Simulation summary

formula, symmetry, system, theory, remark, total reaction energy per atom removed [eV]
SnF4(001) facet, -, "reaction Sn* + 4 F* + 2 HBr(g) → Sn vacancy + SnF2Br2(g) + 2 HF(g) at a top Sn atom (originally bonded to 6 F), simulation cell with a 1.65 nm² cross-section parallel to the surface", RPBE//r2SCAN+rVV10, r2SCAN+rVV10 missed its lab check on which materials etch, 0.35
Fe(110) with an adatom, -, "reaction Fe* + 2 Hhfac(g) → Fe(hfac)2(g) + H2(g) at the added Fe atom (originally bonded to 4 Fe), 1.44 nm² cell", r2SCAN+rVV10, not checked against measurements, -0.95
β-ZrF4(100) with one ZrF4 adunit, -, "reaction Zr* + 4 F* + 3 HNMe2(g) → ZrF(NMe2)3(g) + 3 HF(g) at the added Zr atom (originally bonded to 6 F), simulation cell with a 1.54 nm² cross-section parallel to the surface", HSE06-D3(BJ)//r2SCAN+rVV10, r2SCAN+rVV10 missed its lab check on which materials etch, 4.99
bulk MgF2, P42/mnm, etch reaction MgF2(s) + CH3CN(g) → MgF2(CH3CN)(g), ωB97M-V//r2SCAN+rVV10, only r2SCAN+rVV10 has a lab check's verdict, 3.14